Simulation summary

Compound; Symmetry; System; Theory; Remark; Result
(1 0 0) CaTl₂I₄ surface; C2/m, no. 12; 19.6 Å thick; TM; doubtful: the cells may differ in a second way, such as a distortion that only some of them made, so their differences needn't come from the stated change; computed minimum direct band gap 2.887 eV
Ta₅Pd₂; I4/mmm, no. 139; -; HSE06 hybrid DFT; -; near-Fermi-level density of states (DOS, window half-width ≈ 0.4 eV) 0.671 states/eV per atom
Sr2MgIr4Sb3; P-4m2; neutral Mg interstitial, 30-atom cell, from the pure elements; DFT (PBEsol); -; E_f 2.24 eV
La₂Cu₂O₅; Pbam, no. 55; -; optB88-vdW; -; near-Fermi-level density of states (DOS, window half-width ≈ 0.4 eV) 0.246 states/eV per atom
(3 1 1) alpha′-Ag₃In surface; -; 7.5 Å thick; r2SCAN meta-GGA; doubtful; near-Fermi-level density of states (DOS, window half-width ≈ 0.2 eV) 0.350 states/eV per atom
ordered MnSi₀.₅Ge₁.₅; Amm2, no. 38; -; r2SCAN meta-GGA; "not the ground state; doubtful: the cell isn't fully relaxed"; mean atomic volume 13.1 Å^3/atom
(11-20) K₄ZnSb₂ surface; R-3m, no. 166; 11.9 Å thick; MACE-MPA-0 (machine-learned potential); -; surface energy γ 0.25 J m-2
ordered Hf₁.₅Zr₀.₅N; C2/m, no. 12; oxygen atom occupying a nitrogen lattice site (next to 4 Hf and 2 Zr), 1 of 12 replaced; r2SCAN meta-GGA; -; ΔE_sub -1.59 eV